Computed values

With rev-vdW-DF2, we obtain for platinum atom replacing tungsten in a free-standing 2H-WSe₂ monolayer a stable charge state at midgap Fermi level of 0.00 e. Calculations on O_S in free-standing monolayer 2H-MoS₂ under 2% biaxial compressive strain with r²SCAN+rVV10 yield a stable charge state at midgap Fermi level of 0.00 e.